MnNiGa2 (Fm-3m): theory against experiment

Lattice constant a. In the lab it is 5.84 Å (cubic austenite). Calculations give 5.693 Å with LDA.